Simulation summary

With r2SCAN+rVV10, we obtain for a single adatom of Ir on a one-layer-thick WSe₂ sheet a distance to the nearest Se atom (at its lowest site) of 2.34 Å, a height above the clean surface's outermost atom (at its lowest site) of 1.13 Å, a Bader charge (at its lowest site) of -0.11 e and a magnitude of its Hirshfeld spin moment (at its lowest site) of 0.62 μB.